{"formula": "a-ZrSiO4", "case": "one Ne atom, at one cell's bottleneck, in a ring of 3 Zr, 2 Si and 5 O atoms, centred 1.99 Å from the nearest atom of the undisturbed glass, closest contact Ne to O 2.25 Å, at the transition state", "xc": "r2SCAN+rVV10", "remark": "a learned potential made the glass", "net Bader charge of the neon atom [e]": -0.05, "maximum atomic displacement of the glass [Å]": 0.48, "distortion energy of the glass matrix [eV]": 0.43}
{"formula": "a-MgAl2O4", "case": "one Ne atom, solute at rest in its lowest-energy site in one amorphous cell, centred 2.33 Å from the nearest atom of the solute-free host, minimum solute–host separation r(Ne–O) = 2.49 Å", "xc": "r2SCAN+rVV10", "remark": "a learned potential made the glass", "net Bader charge of the neon atom [e]": -0.06, "maximum atomic displacement of the glass [Å]": 0.19, "distortion energy of the glass matrix [eV]": 0.09}